Calculated properties

We ran DFT-PBE on MnN2V [R-3m, #166] and found that its volume is 9 Å^3/atom.
We ran DFT-PBE on C8Si7Sn [Cm, #8] (-3% uniaxial strain parallel to [001]) and found that its d_max from Si to its first coordination shell is 1.972 Å and its strain averaged over the two transverse directions is 0.498 %.